First-principles data

harmonic phonons in HSE06 (as a correction to r2SCAN's) predicts that Ta₂Ru₄ZnSn intermetallic (space group No. 123) (element: Sn) has a HSE06 rms displacement of Sn along one axis at 0 K of 0.0295 angstrom and a HSE06 rms displacement of Sn along one axis at 298 K of 0.052 angstrom.